formula; symmetry; case; method; computed VBM–CBM gap [eV]; experiment
SbAsV2O8; P1; -; HSEsol; 2.17; -
HfPd5; F-43m; on the lattice of HfNi5; GGA-PBE; 0.00; -
orthorhombic MoW3Se8; Imm2, orthorhombic; -1.6% biaxial strain in the (010) plane; GGA-PBE; 0.87; -
MgZnTe2; R3m; at 1.5 GPa; HSE06@PBE; 2.33; -
germanium monosulfide; -; 2D sheet; HSE06@PBE; 2.53; -
tetragonal HgMgCl4; P-4m2, tetragonal; -; PBE+D3(BJ); 2.41; -
Hf2TiSiO8; I-4m2; -1.2% uniaxial strain along [110]; HSE03; 5.26; -
cubic zirconium disilicide; Fm-3m, cubic; -; GGA-PBE; 0.00; ZrSi2 (Cmcm): band gap 0 eV (metallic, no gap)
monoclinic Ga2InN3; Cm, monoclinic; +3% biaxial strain in the (001) plane; PBE+D3(BJ); 0.68; -
rhombohedral AsAlO3; R3m, rhombohedral; -; GW (G₀W₀@PBE); 5.51; -
monoclinic Sn2CuAg5; Pm, monoclinic; -1% uniaxial strain along [100]; GGA-PBEsol; 0.00; -
ZrSi2N4; R3m; +3.6% biaxial strain in the (0001) plane, other dimensions held; HSE06@PBE; 3.11; -